Simulation summary

a-InGaZnO4 (cooling rate 3 K/ps), In atom (bonded to 5 O; 3.86 Å from the defect) at an O vacancy (charge +2; the missing O was bonded to 1 In, 1 Ga and 2 Zn; nearest metals Zn at 1.8 Å, Zn at 1.8 Å, Ga at 2.7 Å, In at 3.0 Å and Zn at 3.0 Å) by r2SCAN (remark: such values missed their lab check, which had only other elements; a learned potential made the glass; includes a lasting rearrangement of the glass) => indium-115 quadrupolar coupling C_Q 159 MHz, asymmetry parameter η of the electric field gradient tensor 0.09
dried a-SiO2 with strained, exposed Si atoms and 1.4 free OH groups per nm², C atom (in C3H7Cl2Si; bonded to 2 H and 2 C) of reacted Si(nPr)Cl3 (split into C3H7Cl2Si (on O) and Cl (on Si)), coverage 0.69 per nm² by HSE06 ΔSCF on r2SCAN+rVV10 geometries (remark: its lab check passed, but had no case like this; one small patch, and a learned potential made the glass; the surface is metastable, as it has a lower form; other products may be lower) => BE(C 1s) relative to E_vac of the surface prior to adsorption (single-line experimental calibration) 290.67 eV